Computed values

| Formula | System | Method | Remark | Free-surface minus interface segregation energy per solute atom (Rice-Wang, negative = embrittling), with the solute on the TiSi<sub>2</sub> fracture surface [eV] |
|---|---|---|---|---|
| Mn substituting for Ti at the coincidence interface of C54 TiSi2(001) with Ti-terminated TiN(111) | one solute atom per 1.38 nm², matched at 7:19 surface cells, rotated by 4.2°, TiN strained by -3.1% and -3.6%, with a the shortest axis and c the longest | RPBE | the same calculation in r2SCAN missed its lab check; an idealized interface, with no sites tried inside the TiN; the host has moments that may be an artifact; the interface was relaxed in a higher electronic state; the conductor would break within itself first | -0.08 |